Task: estimate the r²SCAN-D4//ωB97X-D3(BJ) result for the reactant complex of the gas-phase oxidative addition Ru(CO)4 + PH3 → RuH(PH2)(CO)4 (singlet) (remark: not checked against measurements).
Answer: ΔH_298 with respect to the isolated reactants -127.4 kJ/mol

Q: What does PBE0-D3(BJ)//ωB97X-D3(BJ) give for the product complex for the gas-phase ligand-exchange reaction Ti(CH3)3F + Al(CH3)3 → Ti(CH3)4 + Al(CH3)2F (singlet) (remark: not checked against measurements)?
A: The ΔH_298 with respect to the isolated reactants is -56.2 kJ/mol.

Q: What does PW6B95-D3(BJ)//ωB97X-D3(BJ) give for the reactant complex of the gas-phase protolysis Ti(NH2)2Br2 + NH3 → Ti(NH2)3Br + HBr (singlet) (remark: not checked against measurements)?
A: The ΔH_298 with respect to the isolated reactants is -58.9 kJ/mol.

Q: What does PW6B95-D3(BJ)//ωB97X-D3(BJ) give for the reactant complex of the gas-phase protolysis RhF6 + CH3SH → Rh(CH3S)F5 + HF (quartet) (remark: not checked against measurements)?
A: The ΔH_298 with respect to the isolated reactants is -182.2 kJ/mol.

Q: What does PW6B95-D3(BJ)//ωB97X-D3(BJ) give for the product complex for the gas-phase ligand-exchange reaction InF3 + SiCl4 → InClF2 + SiCl3F (singlet) (remark: not checked against measurements)?
A: The ΔH_298 with respect to the isolated reactants is -148.7 kJ/mol.

Q: What does ωB97M-V//ωB97X-D3(BJ) give for a gas-phase ligand-exchange intermediate (reactants RuCl4 + AlI3, products RuCl3I + AlClI2) (singlet, with both the old and the new bonds) (remark: not checked against measurements; a ground state's spin is unsure; spin-contaminated)?
A: The ΔH_298 with respect to the isolated reactants is -97.9 kJ/mol.

Q: What does ωB97M-V//ωB97X-D3(BJ) give for the reactant complex (RC) for YCl3 + CH3CH(CH3)OH → Y(CH3CH(CH3)O)Cl2 + HCl (protolysis, gas phase) (singlet) (remark: not checked against measurements)?
A: The ΔH_298 with respect to the isolated reactants is -147.1 kJ/mol.

Task: estimate the r²SCAN-D4//ωB97X-D3(BJ) result for the reactant complex of the gas-phase insertion MoBr4 + SiCl2 → Mo(SiBrCl2)Br3 (triplet) (remark: not checked against measurements).
Answer: ΔH_298 with respect to the isolated reactants -29.6 kJ/mol

Q: What does ωB97M-V//ωB97X-D3(BJ) give for the reactant complex of the gas-phase ligand exchange InCl3 + BBr3 → InBrCl2 + BBr2Cl (singlet) (remark: not checked against measurements)?
A: The ΔH_298 with respect to the isolated reactants is -32.5 kJ/mol.

Task: estimate the ωB97M-V//ωB97X-D3(BJ) result for the reactant complex of the gas-phase ligand exchange Hf(N(CH3)2)4 + SiH2I2 → Hf(N(CH3)2)3I + SiH2IN(CH3)2 (singlet) (remark: not checked against measurements).
Answer: ΔH_298 with respect to the isolated reactants -44.0 kJ/mol

Task: estimate the r²SCAN-D4//ωB97X-D3(BJ) result for the reactant complex of the gas-phase oxidative addition Ru(C2H5)Cp(CO) + HF → RuH(C2H5)CpF(CO) (singlet) (remark: not checked against measurements).
Answer: ΔH_298 with respect to the isolated reactants -37.1 kJ/mol

Task: estimate the r²SCAN-D4//ωB97X-D3(BJ) result for the reactant complex (RC) for the insertion reaction Pt(CH3)2(CO)2 + SiHCl → Pt(SiHClCH3)(CH3)(CO)2 in the gas phase (singlet) (remark: not checked against measurements).
Answer: ΔH_298 with respect to the isolated reactants -84.5 kJ/mol

Task: estimate the ωB97M-V//ωB97X-D3(BJ) result for a gas-phase ligand-exchange intermediate (reactants VOCl3 + AlH(CH3)2, products VH(O)Cl2 + Al(CH3)2Cl) (singlet, with both the old and the new bonds, off the path) (remark: not checked against measurements).
Answer: ΔH_298 with respect to the isolated reactants -102.4 kJ/mol

Q: What does ωB97M-V//ωB97X-D3(BJ) give for the Si(CH3)4···O pre-reaction complex for gas-phase abstraction leading to Si(CH2)(CH3)3 + OH (triplet) (remark: not checked against measurements)?
A: The ΔH_298 with respect to the isolated reactants is -2.0 kJ/mol.

Q: What does PW6B95-D3(BJ)//ωB97X-D3(BJ) give for the product complex of the gas-phase silylation Co(tmeda)Cl2 + SiH2Cl2 → Co(SiHCl2)(tmeda)Cl + HCl (quartet; tmeda: tetramethylethylenediamine) (remark: not checked against measurements)?
A: The ΔH_298 with respect to the isolated reactants is 79.2 kJ/mol.

Task: estimate the PW6B95-D3(BJ)//ωB97X-D3(BJ) result for the pre-reaction complex of the gas-phase ligand exchange Sn(C2H5)Cl3 + Zn(C2H5)2 → Sn(C2H5)2Cl2 + Zn(C2H5)Cl (singlet) (remark: not checked against measurements).
Answer: ΔH_298 with respect to the isolated reactants -29.0 kJ/mol

Q: What does PW6B95-D3(BJ)//ωB97X-D3(BJ) give for the complex between the products Ir(CH3O)3F3 and HF of the gas-phase Ir(CH3O)2F4 + CH3OH protolysis (quartet) (remark: not checked against measurements; strong spin-orbit coupling is left out)?
A: The ΔH_298 with respect to the isolated reactants is -65.8 kJ/mol.

Task: estimate the PW6B95-D3(BJ)//ωB97X-D3(BJ) result for the product complex of the gas-phase abstraction RuOF4 + GeH3 → RuOF3 + GeH3F (doublet) (remark: not checked against measurements).
Answer: ΔH_298 with respect to the isolated reactants -322.0 kJ/mol

Task: estimate the PW6B95-D3(BJ)//ωB97X-D3(BJ) result for the gas-phase adduct of IrH(PF3)3 with N2H4 preceding oxidative addition to form IrH(NH2)2(PF3)3 (singlet) (remark: not checked against measurements; strong spin-orbit coupling is left out).
Answer: ΔH_298 with respect to the isolated reactants -76.3 kJ/mol

Q: What does PBE0-D3(BJ)//ωB97X-D3(BJ) give for a gas-phase ligand-exchange intermediate (reactants WH(O)2Cl + AlH3, products WH2(O)2 + AlH2Cl) (singlet, whose only reacting bonds are the old W-Cl and the new W-H) (remark: not checked against measurements)?
A: The ΔH_298 with respect to the isolated reactants is -164.4 kJ/mol.

Task: estimate the ωB97M-V//ωB97X-D3(BJ) result for the reactant complex of the gas-phase protolysis Sc(Me-amd)Cp2 + CH3OH → Sc(CH3O)Cp2 + HMe-amd (singlet; HMe-amd: N,N'-dimethylacetamidine, Me-amd: N,N'-dimethylacetamidinate) (remark: not checked against measurements).
Answer: ΔH_298 with respect to the isolated reactants -27.1 kJ/mol

Q: What does PBE0-D3(BJ)//ωB97X-D3(BJ) give for the reactant complex of the gas-phase ligand exchange Ni(acac)2 + Al(CH3)2Cl → Ni(acac)Cl + Al(acac)(CH3)2 (triplet; acac: acetylacetonate) (remark: not checked against measurements; a ground state's spin is unsure)?
A: The ΔH_298 with respect to the isolated reactants is -123.6 kJ/mol.

Task: estimate the PBE0-D3(BJ)//ωB97X-D3(BJ) result for the product complex for the gas-phase ligand-exchange reaction WH3Br2 + AlH3 → WH4Br + AlH2Br (doublet) (remark: not checked against measurements; strong spin-orbit coupling is left out).
Answer: ΔH_298 with respect to the isolated reactants -202.7 kJ/mol

Q: What does PBE0-D3(BJ)//ωB97X-D3(BJ) give for the product complex of the gas-phase ligand exchange Ir(acac)(cod) + AlI3 → Ir(cod)I + Al(acac)I2 (singlet; acac: acetylacetonate, cod: 1,5-cyclooctadiene) (remark: not checked against measurements)?
A: The ΔH_298 with respect to the isolated reactants is -247.6 kJ/mol.

Task: estimate the PBE0-D3(BJ)//ωB97X-D3(BJ) result for the reactant complex of the gas-phase ligand exchange Co(tmeda)Cl2 + SiH3N(CH3)2 → Co(N(CH3)2)(tmeda)Cl + SiH3Cl (quartet; tmeda: tetramethylethylenediamine) (remark: not checked against measurements).
Answer: ΔH_298 with respect to the isolated reactants -28.1 kJ/mol

Task: estimate the r²SCAN-D4//ωB97X-D3(BJ) result for the product complex of the gas-phase abstraction MoCp2Cl2 + H → MoCp2Cl + HCl (doublet) (remark: not checked against measurements).
Answer: ΔH_298 with respect to the isolated reactants -166.7 kJ/mol

Q: What does ωB97M-V//ωB97X-D3(BJ) give for the pre-reaction complex of the gas-phase ligand exchange SnHCl + BH3 → SnH2 + BH2Cl (singlet) (remark: not checked against measurements)?
A: The ΔH_298 with respect to the isolated reactants is -142.9 kJ/mol.

Task: estimate the PBE0-D3(BJ)//ωB97X-D3(BJ) result for an intermediate of the gas-phase oxidative addition Cu(hfac) + SiH2Cl2 → Cu(SiH2Cl)(hfac)Cl (singlet, with both the old and the new bonds; hfac: hexafluoroacetylacetonate) (remark: not checked against measurements).
Answer: ΔH_298 with respect to the isolated reactants -71.6 kJ/mol

Task: estimate the PBE0-D3(BJ)//ωB97X-D3(BJ) (ωB97X-V for some structures) result for the product complex for the gas-phase ligand-exchange reaction RuOF4 + GeH4 → RuH(O)F3 + GeH3F (singlet) (remark: not checked against measurements).
Answer: ΔH_298 with respect to the isolated reactants -117.1 kJ/mol

Q: What does PW6B95-D3(BJ)//ωB97X-D3(BJ) give for the reactant complex of the gas-phase protolysis Hf(NH2)3I + NH3 → Hf(NH2)4 + HI (singlet) (remark: not checked against measurements)?
A: The ΔH_298 with respect to the isolated reactants is -62.2 kJ/mol.

Q: What does PW6B95-D3(BJ)//ωB97X-D3(BJ) give for the product complex of the gas-phase abstraction Rh(Me-amd)(CO)2 + F → Rh(CH3NC(CH3)NCH2)(CO)2 + HF (doublet; Me-amd: N,N'-dimethylacetamidinate) (remark: not checked against measurements)?
A: The ΔH_298 with respect to the isolated reactants is -256.3 kJ/mol.

Task: estimate the PBE0-D3(BJ)//ωB97X-D3(BJ) result for the reactant complex (RC) for InF3 + (CH3)3CNH2 → In((CH3)3CNH)F2 + HF (protolysis, gas phase) (singlet) (remark: not checked against measurements).
Answer: ΔH_298 with respect to the isolated reactants -164.5 kJ/mol